Within r²SCAN, Ca<sub>2</sub>O<sub>3</sub>Sc (Immm) is found to have an electronic density of states near the Fermi level (within about 0.2 eV) of 0.272 states/eV per atom.
Within GGA-PBEsol, Au3Ag2In4 (P3m1) (remark: doubtful) is found to have an electronic density of states near the Fermi level (within about 0.2 eV) of 0.344 states/eV per atom.
A (001)-oriented film of HfMo<sub>2</sub>Nb<sub>6</sub> (about 9 Å thick (on the ordered crystal's own axes), with Ta for the outermost Nb) was studied in HSE, where its electronic density of states near the Fermi level (within about 0.2 eV) equals 0.694 states/eV per atom.
A (11-20)-oriented film of NiPd (about 8 Å thick, with Fe for the outermost Pd) was studied in HSE03, where its electronic density of states near the Fermi level (within about 0.2 eV) equals 0.356 states/eV per atom, its degree of spin polarisation around E<sub>F</sub> equals -17.61 % and its largest local spin magnetic moment μ<sub>spin</sub> equals 3.554 μB.
A (100) slab of Ag<sub>7</sub>Cu<sub>2</sub> (C2/m) (8.6 Å film) was studied in HSE, where its electronic density of states near the Fermi level (within about 0.2 eV) equals 0.242 states/eV per atom.
Within r2SCAN+rVV10, a (110) slab of Al<sub>4</sub>Co<sub>3</sub>Cu (P2/m) (9.2 Å film) is found to have an electronic density of states near the Fermi level (within about 0.2 eV) of 0.587 states/eV per atom.
Within r2SCAN+SOC, a (100) slab of Ca<sub>2</sub>Ga<sub>2</sub>Sr (I4/mmm) (12.1 Å film) is found to have an electronic density of states near the Fermi level (within about 0.2 eV) of 0.754 states/eV per atom.
A (10-11) slab of corundum-type divanadium trioxide (R-3c) (4.0 Å film) was studied in r²SCAN, where its electronic density of states near the Fermi level (within about 0.2 eV) equals 0.251 states/eV per atom, its degree of spin polarisation around E<sub>F</sub> equals 99.31 % and its largest local spin magnetic moment μ<sub>spin</sub> equals 1.319 μB.
A 2D slab of CoMnSe<sub>2</sub> (P-4m2) (2 layers) was studied in MVS, where its electronic density of states near the Fermi level (within about 0.2 eV) equals 0.718 states/eV per atom, its degree of spin polarisation around E<sub>F</sub> equals -17.29 % and its largest local spin magnetic moment μ<sub>spin</sub> equals 3.863 μB.
Within rev-vdW-DF2, a (100) slab of Ca<sub>2</sub>Pd<sub>6</sub>Sb (C2/m) (19.0 Å film) is found to have an electronic density of states near the Fermi level (within about 0.2 eV) of 0.459 states/eV per atom.
SrAuAs (I41md) was studied in HSE, where its electronic density of states near the Fermi level (within about 0.2 eV) equals 0.104 states/eV per atom.
Within r²SCAN, the (11-20) surface of TaNbC (P3m1) (6.2 Å film) is found to have an electronic density of states near the Fermi level (within about 0.2 eV) of 0.852 states/eV per atom.
Within r2SCAN+D3(BJ), a (010) slab of Nb<sub>2</sub>O<sub>6</sub>Y (C2/m) (3.8 Å film) is found to have an electronic density of states near the Fermi level (within about 0.2 eV) of 0.329 states/eV per atom.
Within GGA-PBEsol, a (11-20) slab of mitrofanovite Pt<sub>3</sub>Te<sub>4</sub> (R-3m) (8.0 Å film) is found to have an electronic density of states near the Fermi level (within about 0.2 eV) of 0.394 states/eV per atom.
A (100) film of Ti7Nb3 (about 13 Å thick (on the ordered crystal's own axes), with Zr for the outermost Ti) was studied in HSE, where its electronic density of states near the Fermi level (within about 0.2 eV) equals 0.996 states/eV per atom.
Within rVV10, the (110) surface of Ta2MnFe (P4/mmm) (8.6 Å film) is found to have an electronic density of states near the Fermi level (within about 0.2 eV) of 1.049 states/eV per atom, a degree of spin polarisation around E<sub>F</sub> of -9.47 % and a largest local spin magnetic moment μ<sub>spin</sub> of 0.848 μB.